First-principles data

Within r2SCAN on r2SCAN+rVV10 geometries, a surface W atom (bonded to 10 W, and to C of the adsorbate; 0.1 Å above the adsorbate-free surface's top heavy atom; one of 3 alike) beside reacted AlMe2(OiPr) (split into C4H10AlO (on W) and CH3 (on W)) on clean W(110) surface (surface coverage 0.88 nm⁻²) (remark: other products may be lower) is found to have a ground-state Bader charge of W of 0.11 e, a Bader charge on core-ionised W, counting the hole's positive charge of -0.46 e and a peak-to-peak variation of the initial-state tungsten 4f7/2 shift among like atoms of 0.17 eV.